Calculated properties

The reaction Cl* → Cl(g) (desorption of a radical) at a surface Si atom on 4H-SiC(11-20) that is otherwise covered with H (H on an adjacent C, 1.07 nm² surface cell) was studied in r²SCAN+rVV10, where its length of the Si-Cl bond before it breaks equals 2.10 Å.